Calculations on Cu₆AlSn [Pmm2] with DFT (LDA) (remark: doubtful: it includes the strain energy of another functional's geometry) yield a formation energy referenced to the Pmmn phases of Cu₃Sn and Cu₃Al of 12.56 meV per atom.